{"formula": "In-Ga-Zn oxide (amorphous, 3:1:2 metal atomic ratio)", "case": "O atom (bonded to 3 In and 1 Zn; 3.48 Å from the defect) at interstitial H (charge +1; as a hydroxyl; nearest metals Zn at 2.5 Å, In at 2.7 Å, Ga at 2.8 Å, Ga at 3.0 Å and In at 3.1 Å)", "xc": "HSE06 on r2SCAN geometries", "remark": "such values missed their lab check; a learned potential made the glass; the structure isn't a minimum in HSE06", "¹⁷O quadrupole coupling constant (C_Q) [MHz]": 1.58}
{"formula": "bare RuAl(110)", "case": "surface Al atom (bonded to 6 Ru and 3 Al, and to Cl of the adsorbate; level with the adsorbate-free surface's top heavy atom; one of 2 alike) beside reacted GaCl3 (split into ClGa (on Ru) and 2 × Cl (on Al and Ru)), coverage 1.00 per nm²", "xc": "r2SCAN ΔSCF on r2SCAN+rVV10 geometries", "remark": "its lab check passed, but had no case like this; its calibration, in a metal, may not carry over; other products may be lower", "Fermi-referenced Al 2p3/2 XPS binding energy calibrated to a single measured peak [eV]": 72.28}
{"formula": "beta-Si₃N₄", "sg": "P6₃/m, #176", "case": "C-on-Si substitution complexed with a C-on-N substitution, charge state 0, Cs symmetry", "xc": "HSE06 at r2SCAN's lattice", "mean separation of 3 neighboring nitrogen atoms from the defect's carbon atom closest to nitrogen [Å]": 1.538, "d(C–C) at the defect [Å]": 1.553}
{"formula": "CH₃I_ads → CH₃_ads + I_ads on silicon-terminated TiSi₂(111) with the C54 structure", "xc": "RPBE//rev-vdW-DF2", "energy barrier for the surface reaction from the adsorbed initial state [eV]": 0.74, "TS energy vs. gas-phase reactant [eV]": 0.82}